Computed values

rev-vdW-DF2 predicts that NH2 adsorbed on Mo(110) precovered with 1.7 PhEt per nm² (1.75 nm² cell, PhEt: ethylbenzene) (remark: the search may have missed a lower arrangement of the layer) has a minimum adsorbate–surface N–Mo distance of 2.18 Å and a d(N–H) in the adsorbate of 1.02 Å. r2SCAN + T-matrix and Boltzmann transport predicts that Au on C's site in C (Fd-3m) (neutral, 3 unpaired electrons) (remark: this method missed its lab check; leaves out scattering by the defect's spin or reorientation) has a defect concentration nd that lowers κL by 10% at 300 K of 1.4e+18 cm^-3 and a defect concentration nd that lowers κL by 50% at 300 K of 1.8e+19 cm^-3. r2SCAN+rVV10 gives the reaction Ge2H6(g) + H* → GeH3* + GeH4(g) (exchange with a surface group; the molecule's Ge atom gives one of its own H atoms to the leaving group, and takes the surface's) at a surface Si atom on H-covered Si(001)-2×1, with one C atom just under the site (2.36 nm² cell) (remark: not checked against measurements) an energy barrier measured from the adsorbed state of 1.58 eV, an apparent activation energy (TS relative to the separated reactants) of 1.24 eV, a reverse activation barrier measured from the adsorbed final state of 1.50 eV and an overall kinetic barrier for reaction and desorption (largest cumulative climb between any state and a later one) of 1.58 eV. r2SCAN+rVV10 gives CO adsorbed on bare amorphous InGaZnO4 (coverage 0.86 per nm², intact) (remark: one small patch, and a learned potential made the glass; a bond of the surface opens) a net charge of the adsorbed species by Bader partitioning of 0.20 e and an adsorption-induced vacuum level shift of 0.50 eV. r2SCAN + spin-orbit coupling + Boltzmann transport with a constant mean free path gives Zr5GaSn3 (P63/mcm) (r2SCAN structure) (remark: not checked against measurements) an orbital magnetoresistance with the field perpendicular to the current (three-axis average, field × mean free path = 100 T nm) of 4.7 %, an orbital magnetoresistance with the field perpendicular to the current (three-axis average, field × mean free path = 1000 T nm) of 87 %, a longitudinal orbital MR (three-axis average, field × mean free path = 100 T nm) of 1.7 % and a longitudinal orbital MR (three-axis average, field × mean free path = 1000 T nm) of 24 %. CCSD(T)//ωB97X-D3(BJ) gives gaseous Ga(NH2)3 (name: triamidogallium) (remark: not checked against measurements; the ion is at best metastable) an AEA of -0.22 eV and a vertical photodetachment energy of the anion of 0.64 eV. harmonic transition-state theory on rev-vdW-DF2 predicts that H atom transfer from adsorbed RuH2(PF3) to the Al-terminated RuAl(100) surface, leaving RuH(PF3)* (remark: this method missed its lab check on barriers) has a lg(k_fwd/s⁻¹) at 200 °C of 3.7, a lg(k_fwd/s⁻¹) at 300 °C of 5.5, a lg(k_fwd/s⁻¹) at 400 °C of 6.7 and a lg(k_rev/s⁻¹) at 300 °C, site-normalised, unit coverages of 11.1. HSE06 hybrid DFT predicts that interstitial H near the interface of HfO2/SiO2 on Si(110) (5.2 Å into the amorphous HfO2 from interface 3, the second interface of SiO2 with HfO2, bonded to 1 O at charge +1, bonded to 2 Hf at charge -1) (remark: one site in one model; shallow levels aren't counted; its depth differs with its charge) has a most stable defect charge state with the Fermi energy at the top of the silicon valence band of 1 e and a stable defect charge at the n-type limit of the Si gap (EF = E_CBM) of -1 e. ωB97M-V//ωB97X-D3(BJ) gives gaseous GeCpMe2 (name: (cyclopentadienyl)dimethylgermanium) (remark: not checked against measurements) an adiabatic electron affinity (rearranged anion) of 1.77 eV. LAK on r2SCAN geometries predicts that an O atom (bonded to 2 Ga and 1 Zn; 3.28 Å from the defect) at an O vacancy (charge 0; the missing O was bonded to 1 In and 2 Ga; nearest metals In at 1.6 Å, Ga at 1.7 Å, Ga at 2.9 Å, In at 3.1 Å and Zn at 3.4 Å) in amorphous oxide with a metal composition of In:Ga:Zn = 1:2:1 (remark: such values missed their lab check; a learned potential made the glass; includes a lasting rearrangement of the glass; the sign means little, as η is near 1) has a ¹⁷O NMR quadrupolar coupling parameter C_Q of 5.01 MHz. r2SCAN+rVV10 gives EtOH adsorbed on hydroxylated rutile SnO2(110), with 4.7 terminal OH and 4.7 bridging OH per nm² (coverage 0.78 per nm², intact) a net charge of the adsorbed species by Bader partitioning of 0.01 e and an adsorption-induced vacuum level shift of 0.05 eV. r2SCAN meta-GGA gives N-vacancy defect near the interface between Si4O5N2 and Si(001) (distance to interface 2 = 1.9 Å, in a-Si4O5N2, Si coordination number 3) (remark: one site in one model; one charge is only metastable; the defect moves or rebonds away from this site; the same calculation in HSE06 missed its lab check) a trap energy ET − EV for the +1/-1 transition, referenced to the Si valence band of 1.30 eV.